Simulation summary

According to r²SCAN ΔSCF on r²SCAN+rVV10 geometries, a surface Hf atom (bonded to 3 O and 3 F, and to O of the adsorbate; 2.7 Å below the adsorbate-free surface's top heavy atom) beside intact adsorbed Mo(CO)6 on HfO2 (amorphous, 6.7 surface F per nm²) (surface coverage 0.84 nm⁻²) (remark: its lab check passed, but had no case like this; one small patch, and a learned potential made the glass; the surface is metastable, as it has a lower form; its calibration, in a metal, may not carry over; less sure for a transition metal in a compound) has a Hf 4f7/2 core-level binding energy (CLBE, from the surface's pre-adsorption vacuum level, aligned to one measured peak) of 22.69 eV.